DFT results

When orthorhombic C3N (Cmmm) is calculated with rev-vdW-DF2, the energy of formation is -0.02 eV/atom.
When orthorhombic TiVCr2N4 (Pmmm) (at p = 4 GPa) is calculated with PBEsol (remark: doubtful), the reflectance at 589 nm is 56.32 %, the refractive index at 589 nm is 2.174, the extinction coefficient at 589 nm is 3.136, the refractive index at 193 nm is 2.292 and the extinction coefficient at 193 nm is 1.924.
When In5As2Sb3 (Immm) is calculated with r²SCAN, the density of states within about 0.2 eV of the Fermi level is 0.600 states/eV per atom.
When monoclinic Ba2BiTaO6 (C2/m) is calculated with HSE06, the volume is 15.7 Å³/atom.
We ran PBEsol on Ni3In (I4/mmm) and found that its volume is 12.5 Å³/atom.
We ran LDA+U on tetragonal Cs2NiBr5 (P4/mmm) and found that its largest spin moment on one atom is 1.327 μB.
We ran PBEsol on tetragonal MnNi3Co (I4mm) and found that its lattice constant a is 2.910 Å, its lattice constant c is 12.95 Å, its density is 8.785 g/cm³ and its mean distance to the nearest neighbour is 2.412 Å.
We ran r²SCAN+rVV10 on WZrSTe3 (P3m1) and found that its shear modulus (Hill average) is 21.91 GPa, its Young's modulus (Hill average) is 54.07 GPa, its elastic constant C11 is 91.80 GPa, its elastic constant C12 is 25.64 GPa, its elastic constant C13 is 14.84 GPa and its elastic constant C33 is 39.64 GPa.
When rhombohedral CdLa2MnO6 (R3) (R3 ordering, 71% unlike pairs) is calculated with HSE06, the volume is 13.6 Å³/atom.
We ran r²SCAN on LaYCo (Immm) and found that its density of states within about 0.2 eV of the Fermi level is 0.850 states/eV per atom.
We ran PBEsol on Np (P4/nmm) (remark: without LO-TO splitting) and found that its top optical phonon is 152 cm-1.
When orthorhombic Mg2Zn3S5 (Imm2) (uniaxially strained by +1% along [010], zero transverse strain) is calculated with HSE06, the mean distance to the nearest neighbour is 2.376 Å, the shortest distance from S to its first shell of neighbours is 2.361 Å and the longest distance from S to its first shell of neighbours is 2.456 Å.